When an O atom (bonded to 4 Zn; 2.51 Å from the defect) at an O vacancy with one H 2.8 Å away (charge -1; as H on metal; the missing O was bonded to 1 Ga and 2 Zn; the metals nearest to the vacant site are Zn at 1.5 Å, Ga at 1.6 Å, Zn at 1.9 Å, Zn at 3.2 Å and Zn at 3.5 Å) in non-crystalline Ga-Zn oxide of metal composition Ga:Zn = 1:5 is calculated with r2SCAN (remark: such values missed their lab check; a learned potential made the glass; metals trap two of the electrons, and in HSE06 such forms are almost never as stable as charge +1), the quadrupole coupling C_Q of ¹⁷O is 4.27 MHz and the field-gradient asymmetry η is 0.34.
We ran r2SCAN on an O atom (bonded to 1 In and 3 Zn; 2.94 Å from the defect) at an O vacancy with one H 4.1 Å away (charge -1; as H on metal; the missing O was bonded to 2 In and 2 Zn; the metals nearest to the vacant site are Zn at 1.6 Å, In at 1.8 Å, In at 2.5 Å, In at 3.1 Å and Zn at 3.3 Å) in amorphous In-Zn oxide (In:Zn = 1:1) (remark: such values missed their lab check; a learned potential made the glass; metals trap two of the electrons, and in HSE06 such forms are almost never as stable as charge +1) and found that its quadrupole coupling C_Q of ¹⁷O is 2.71 MHz and its field-gradient asymmetry η is 0.53.